(101) surface of α-cristobalite SiO2 with a single-silanol density of 4.9 nm⁻², N atom (in C4H13HfN2O; bonded to 2 C and Hf; one of 2 alike) of the adsorbed product of the step O-Hf(C5H5)(NMe2)2* + H2O → O-Hf(NMe2)2(OH)* + CpH (earlier: HfCp(NMe2)3 binds at O-H and loses NMe2 as HNMe2), θ = 0.61 nm⁻² by r2SCAN ΔSCF on r2SCAN+rVV10 geometries (remark: its lab check passed, but had no case like this; the product may have lower forms) → N 1s BE (vs. E_vac of the adsorbate-free surface, one-point calibration to experiment) 403.57 eV
Si3N4(0001) (β phase, NH2: 6.0 nm⁻², NH: 6.0 nm⁻²), surface N atom (bonded to 2 H, and to C of the adsorbate; 1.8 Å above the adsorbate-free surface's top heavy atom) beside reacted HCHO (turned into CH4NO (with NH2 from the slab, on Si)), θ = 0.67 nm⁻² by PBEsol ΔSCF on r2SCAN+rVV10 geometries (remark: its lab check passed, but had no case like this; other products may be lower) → N 1s BE (vs. E_vac of the adsorbate-free surface, one-point calibration to experiment) 403.26 eV, ΔBE(N 1s) vs. the substrate peak 2.71 eV